compound; space group; system; functional; E_surf [J/m^2]
monoclinic Ba2Sr6Ca; C2/m; (100) surface, film 18.7 angstroms in thickness; r2SCAN; 0.4